O interstitial at the coincidence-site interface between θ-CuAl2(001) (Al-terminated) and WC-type TaN(0001) (N-terminated), one solute atom per 1.08 nm², with TaN strained 0.1% and -3.7% to fit a 3:15 surface-cell match at 15° rotation; PBEsol (remark: the same calculation in r2SCAN missed its lab check; an idealized interface, with no sites tried inside the TaN; the fracture surfaces are metastable; the conductor would break within itself first); Rice-Wang change in the work of separation per solute atom (negative if embrittling) (solute on the CuAl2 fracture surface): 0.10 eV
Re at the Cu(111)/TaN(0001) coincidence interface with Ta-terminated WC-type TaN, one solute atom per 0.66 nm², with TaN strained -0.6% and -0.6% to fit a 4:3 surface-cell match at 30° rotation; RPBE (remark: the same calculation in r2SCAN missed its lab check; an idealized interface, with no sites tried inside the TaN; the conductor would break within itself first); Rice-Wang change in the work of separation per solute atom (negative if embrittling) (solute on the TaN fracture surface): 0.12 eV